Crystal	Symmetry	System	Theory	Remark	Result
rhombohedral ScBiSe2Te	R3m	-	PBE+D3(BJ)	-	electron effective mass 0.70 m_0
monoclinic FePt2Ni	P2/m	-	EAM (force field)	-	lowest Γ-point phonon frequency excluding acoustic modes (imaginary reported as negative) 64.77 cm-1
MoTiN2	P4/mmm	-	PBEsol	doubtful	DOS within ~0.2 eV of EF 0.581 states/eV per atom
orthorhombic Co2RuO4	Imma	uniaxial strain ∥ [010]: +1%	PBE	-	cell length a 5.544 Å; cell length b 6.017 Å; unit-cell parameter c 8.593 Å; mass density 6.557 g/cm³; average nearest-neighbor distance 1.952 Å; minimum first-shell distance around Co 1.935 Å
trigonal TaSnSe4	P-3m1	+3% (0001) biaxial strain	r²SCAN	-	DOS within ~0.2 eV of EF 0.383 states/eV per atom
trigonal CsK2ScV2O8	P-3m1	under uniaxial strain of -3% in the [11-20] direction, other dimensions fixed	PBE	-	calculated band-gap energy 3.06 eV
orthorhombic ordered SnS0.5Se0.5	Pmn2_1	+1.5% (010) biaxial strain	rev-vdW-DF2	-	cell length a 4.174 Å; cell length b 11.42 Å; unit-cell parameter c 4.469 Å; mass density 5.431 g/cm³; average nearest-neighbor distance 2.711 Å; minimum first-shell distance around S 2.637 Å
trigonal SnSeTe	P3m1	+2% (0001) biaxial strain	PBE+D3(BJ)	-	average volume per atom 27.3 Å³/atom